Calculated properties

LaRhP in #194 was studied in r²SCAN, where its density equals 7.31 g/cm³, its energy above competing phases equals 20 meV/atom, its cohesive energy equals 5.63 eV/atom and its states at Fermi level equals 0.77 per eV per atom.

Within r²SCAN, K2Be3Se4 in #72 is found to have a density of 3.57 g/cm³ and a cohesive energy of 3.70 eV/atom.

Li4Cd5Se4S3 in #119 (without spin polarization) was studied in r²SCAN, where its density equals 4.44 g/cm³ and its cohesive energy equals 2.94 eV/atom.

Within r²SCAN, BeGeN2 in Pna21 is found to have a density of 4.96 g/cm³, an energy above competing phases of -161 meV/atom and a cohesive energy of 5.08 eV/atom.

NaCuSe in #129 was studied in GGA-PBE, where its density equals 4.74 g/cm³, its energy above competing phases equals 43 meV/atom, its cohesive energy equals 3.00 eV/atom and its states at Fermi level equals 0.00 per eV per atom.

Cs3BiO4 in #114 was studied in GGA-PBE, where its density equals 4.98 g/cm³, its energy above competing phases equals 16 meV/atom and its cohesive energy equals 3.37 eV/atom.

Zr2Nb7Cu in #166 was studied in r²SCAN, where its density equals 8.13 g/cm³, its energy above competing phases equals 88 meV/atom, its cohesive energy equals 5.98 eV/atom and its states at Fermi level equals 1.31 per eV per atom.

Within r²SCAN, Ba3LaCu3NiO8 in #15 is found to have a density of 6.41 g/cm³, an energy above competing phases of 52 meV/atom and a cohesive energy of 5.11 eV/atom.

Within GGA-PBE, InGaO3 in Pnma (no spin) is found to have a density of 7.03 g/cm³ and a cohesive energy of 4.48 eV/atom.

Within GGA-PBE, Mg3Nb6O11 in #164 (without spin polarization) is found to have a density of 5.55 g/cm³ and a cohesive energy of 6.47 eV/atom.

Within GGA-PBE, LaRhPb2 in #63 is found to have a density of 10.55 g/cm³, an energy above competing phases of 11 meV/atom, a cohesive energy of 4.46 eV/atom and a states at Fermi level of 0.45 per eV per atom.

caesium nickel bromide in #194 was studied in r2SCAN+rVV10, where its density equals 5.01 g/cm³ and its cohesive energy equals 3.28 eV/atom.

Pt3Au2Ga6Al4 in #166 was studied in r²SCAN, where its density equals 9.37 g/cm³, its energy above competing phases equals 6 meV/atom, its cohesive energy equals 4.30 eV/atom and its states at Fermi level equals 0.34 per eV per atom.

Within r²SCAN, LaGaGe in #198 is found to have a density of 6.23 g/cm³ and a cohesive energy of 4.25 eV/atom.

Within r2SCAN+rVV10, KBiO2 in C2/c is found to have a density of 6.31 g/cm³, an energy above competing phases of -58 meV/atom and a cohesive energy of 3.84 eV/atom.

PbFCl-type lead fluoride iodide was studied in r²SCAN, where its density equals 7.05 g/cm³, its energy above competing phases equals -1 meV/atom and its cohesive energy equals 3.32 eV/atom.